First-principles data

| formula | case | theory | remark | activation barrier relative to the adsorbed state [eV] | ΔE‡ measured from the infinitely separated reactants [eV] | reverse activation energy [eV] |
|---|---|---|---|---|---|---|
| α-cristobalite SiO2(101) with 4.9 single silanols per nm² | reaction O-VO(OiPr)2* + H2O → O-V(OH)2(OiPr)2* (addition across a double bond; following O-H* + VO(OiPr)3 → O-VO(OiPr)2* + iPrOH; the grafted V is bonded to one O of the surface), 1.63 nm² cell | rev-vdW-DF2//r2SCAN+rVV10 | not checked against measurements; a higher saddle may lie on the way | 1.05 | 0.37 | 0.13 |